According to DFT (r2SCAN), LiPO3 in I-42d has an ε_elec from r2SCAN of 2.36.
According to DFT (r2SCAN), NaPb2IO6 in Fm-3m has an ε_elec from r2SCAN of 4.77.
According to DFT (r2SCAN), KSb2F11 in P-1 has an ε_elec from r2SCAN of 2.06.
According to DFT (r2SCAN), LiBF4 in I41/a has an ε_elec from r2SCAN of 1.77.